Computed values

| Formula | Symmetry | System | Theory | Remark | Result |
|---|---|---|---|---|---|
| tetragonal Ba4SrZn5 intermetallic | P4/mmm | (110) surface, 8.4 Å film | r²SCAN | - | work function 2.5 eV |
| rhombohedral Co2MoSi3 (cobalt molybdenum silicide) | R3m | (11-20) surface, 9.5 Å film | vdW-DF3-opt2 | doubtful: it includes the strain energy of another functional's geometry | surface energy 2.4 J/m2 |